Computed values

Within LAK, Ti6SeO5 (P-62m) (remark: doubtful: it includes the strain energy of another functional's geometry) is found to have an energy of mixing from TiO and TiSe in the P-6m2 structure of 238.0 meV/atom.